First-principles data

When a neutral Ge atom on Si's site in H-covered (0001) surface of 4H-SiC (0.98 nm² cell) is calculated with ωB97M-V//r2SCAN+rVV10 (remark: r2SCAN+rVV10 missed its lab check), the segregation energy from the fifth atomic layer to the top atomic layer (negative if favourable) is -0.22 eV and the ΔE_seg from the 5th to the 3rd atomic layer (negative favours segregation) is 0.02 eV. We ran r2SCAN+rVV10 on a periodic stack of TiO2 and SnO2 (001) layers sharing one rutile lattice (2 and 1 cation planes in turn, stress-free, space group P21/c) (remark: not checked against measurements; the rutile cell can't hold a distortion that may lower it) and found that its ⟨Ti–X⟩ bond length is 1.959 Å, its shortest Ti–X bond (X = any bonded atom) is 1.918 Å, its effective co-ordination number of titanium is 5.9, its max. Ti displacement from ideal site is 0.07 Å, its ⟨Sn–X⟩ bond length is 2.053 Å and its shortest Sn–X bond (X = any bonded atom) is 2.049 Å. When H solute at the (11-23)[1-100] symmetrical tilt grain boundary in hcp Ru (one solute atom per 0.83 nm²) is calculated with r2SCAN (remark: only its sign was checked against measurements; the host has moments that may be an artifact), the Rice-Wang change in work of separation per solute atom, solute at its most stable site on either fracture surface (negative if embrittling) is -0.79 eV and the Δ(2γ_int), solute at its most stable site on either fracture surface is -0.15 J m⁻². We ran harmonic transition-state theory on rev-vdW-DF2 on scission of surface-bound Al(CH3)Cl into surface-bound AlCl and CH3 on the Al termination of θ-CuAl2(001) (remark: this method missed its lab check on barriers) and found that its decadic logarithm of the forward rate coefficient in s⁻¹ at 200 °C is 6.2, its decadic logarithm of the forward rate coefficient in s⁻¹ at 300 °C is 7.4, its decadic logarithm of the forward rate coefficient in s⁻¹ at 400 °C is 8.2 and its base-10 logarithm of the per-site reverse rate constant in s⁻¹ at 300 °C and unit coverages is 9.9. We ran r2SCAN+rVV10 on an isolated slab with 6 metal-atom layers built from bulk P21/c HfO2 in the (001) orientation (with 1 × (O replaced by NH) on each face per 26 Å² cell) (remark: not checked against measurements; sensitive to the arrangement of H; the k-mesh can miss a band edge) and found that its average ionization potential of the two surfaces is 5.61 eV, its depth of the conduction band minimum below the vacuum level, averaged over both faces is 2.26 eV and its calculated band gap (counting any surface states) is 3.34 eV. We ran r2SCAN with HSE06 band edges on Ag_i in rutile (TiO2) (remark: a lower state may be missing; a charge may not be stable; the guest may have taken a host atom's site; such peaks were too low in GaN) and found that its emission maximum assuming radiative electron capture by a center of charge +2 is 1.21 eV. When the band of the wag of OH2 bonded to Zn (mixed with the rock of OH2 bonded to Zn; 4 modes per cell) on hydroxylated (10-10) face of wurtzite-phase ZnO with singly coordinated OH at 3.0 nm⁻², bridging OH at 3.0 nm⁻² and molecular H2O at 3.0 nm⁻² (1.3 nm² cell) is calculated with r2SCAN+rVV10 (remark: not checked against measurements), the IR intensity per cell with the field normal to the surface is 240 km/mol. When the Σ61 (11 1 0)[001] symmetric tilt grain boundary in bcc Mo is calculated with RPBE (remark: not checked against measurements; may depend on the cell's size), the separation work is 4.84 J m⁻². We ran HSE06 on a Si dangling bond (backed by one Ge, one O and one Si) near the interface of SiO2 on Si0.5Ge0.5(001) strained to Si (0.7 Å into the Si0.5Ge0.5 from interface 2, total charge +1, reaction: among the atoms of Si-H + H in a bond of the channel, a step that breaks Si-H and Si-H and forms Si-Si and H-H) (remark: one path at one site in one model; the H2 is bound to the site; this method missed its lab check) and found that its reaction energy is 0.39 eV. When Pd_Zr in monoclinic ZrO2 (space group P21/c, monoclinic) (charge 0, atom: O with 3 Zr at 2.07 to 2.13 Å, 2.9 Å from the defect) is calculated with r2SCAN ΔSCF (remark: such values missed their lab check), the O 1s XPS chemical shift vs. the equivalent site in the defect-free crystal is -0.65 eV, the O 1s BE shift referenced to the mean over O sites in the pristine host is -0.43 eV, the initial-state O 1s binding-energy shift with respect to the corresponding site in the pristine crystal is -0.64 eV and the ΔE_B(O 1s) due to final-state effects (vs. the same site in the pristine host) is -0.01 eV. We ran r2SCAN+rVV10//rev-vdW-DF2 on the dissociation of adsorbed CH3CHCH into adsorbed CH3CCH and H on the Al/Co-terminated CoAl(110) surface (remark: the same calculation in rev-vdW-DF2 missed its lab check; the slab's lower magnetic state isn't used) and found that its E_a from the adsorbed reactant is 0.54 eV. We ran r2SCAN + Landauer transport on P substituting for Si at the Σ5 (310)[001] symmetric tilt grain boundary in fluorite CoSi2 (1.12 solute atoms per nm²) (remark: this method missed its lab check on pure metals' clean boundaries; a lower structure may exist; may not be converged) and found that its excess specific resistance relative to the clean boundary is 0.1 fΩ m², its area-normalized resistance is 2.45 fΩ m², its mean electron reflectivity is 66.1 % and its Landauer conductance per unit area is 0.2697 ×10¹⁵ S/m².